Calculated properties

Mg3EuLa2 (#164) | r2SCAN | volume per atom 31.9 Å3/atom
CsMn2AsS (I4mm) | r2SCAN+rVV10 | volume per atom 24.8 Å3/atom
RbCrI3 (P-1) | r2SCAN+rVV10 | formation energy per atom -1.01 eV atom⁻¹
Eu2(PO4)Cl (R3m) | r2SCAN+rVV10 | net magnetic moment μ 1.75 μB/atom
Rb2Te2 (#55) | DD-r2SCANH with spin-orbit coupling | DD-r²SCANH direct–fundamental gap difference E_g,dir − E_g 0.08 eV
CuLuSrS3 (#63) | r2SCAN | optical dielectric constant calculated with r2SCAN 6.12
ZrCa2Si6 (#164) | r2SCAN | volume per atom 19.4 Å3/atom
VHgKO4 (#63) | r2SCAN | mass density 5.06 g cm⁻³ | E_compound − E_competing phases 30 meV/atom | energy of cohesion 4.38 eV atom⁻¹
LaCaH5 (#160) | r2SCANh | calculated direct band gap 2.53 eV | mass density 3.60 g cm⁻³ | E_compound − E_competing phases 24 meV/atom
Ti4H5 (#166) | r2SCAN | formation energy per atom -0.42 eV atom⁻¹
Li3FeN2 (Ibam), double counting: following, kelvin: 600 | PBEsol+DMFT at 600 K | relative DMFT spectral weight of the magnetic ions at the poorer gap edge (taken as 0 for no gap or a gap set by a wide band) 42 % | DMFT average long-lived local moment per Fe atom 4.2 μ_B
Cs2MgTiSe4 (Fddd) | PBE | net magnetic moment μ 0.00 μB/atom
Fe2Mn3Se6 (#164) | HSE06 | calculated energy band gap 0.38 eV
RhFeSi (#164) | r2SCAN+rVV10 | formation energy per atom -0.46 eV atom⁻¹
bismite (Bi2O3) | r2SCAN | calculated energy band gap 2.76 eV; vs observed: band gap 2.8 eV (approximate)
Ni9ZnAs2 (I4/mmm) | r2SCAN | volume per atom 11.2 Å3/atom